Calculations on CsHS (P21/m) with r2SCAN (remark: doubtful: two programs disagree under PBEsol) yield an ε(0) of 7.

Calculations on CsKPdI$_{3}$Cl (Pm, monoclinic) with PBEsol (remark: doubtful) yield an ε(0) of 6.

Calculations on Ba$_{3}$Br$_{2}$Cl$_{4}$ (Amm2, orthorhombic) with PBEsol yield an ε(0) of 13.

With PBEsol, we obtain for CaCdZn$_{2}$S$_{4}$ (Amm2, orthorhombic) an ε(0) of 9.

Calculations on Mg3ZnCl8 (C2) with PBEsol yield an ε(0) of 4.

Calculations on RbKCa2As2 (P4mm) with PBEsol yield an ε(0) of 14.

Calculations on ScIn$_{3}$O$_{6}$ (R3, rhombohedral) with PBEsol yield an ε(0) of 15.

Calculations on Ca$_{2}$ThTe$_{3}$S (Amm2, orthorhombic) with r2SCAN yield an ε(0) of 12.

Calculations on fergusonite lanthanum niobate ((010) biaxial strain, ε = -2%) with PBEsol yield an ε(0) of 23. In the lab, unstrained LaNbO4 (C2/c) shows a static permittivity of 19.3 (ceramic, at microwave frequency).

Calculations on AlIn3GeO8 (Cm) with r2SCAN yield an ε(0) of 13.

Calculations on NaCaMgInBr$_{6}$ (R3, rhombohedral) with PBEsol yield an ε(0) of 10.

Calculations on Ba$_{3}$Al$_{2}$MoO$_{9}$ (P$\bar{3}$m1, trigonal) with PBEsol yield an ε(0) of 34.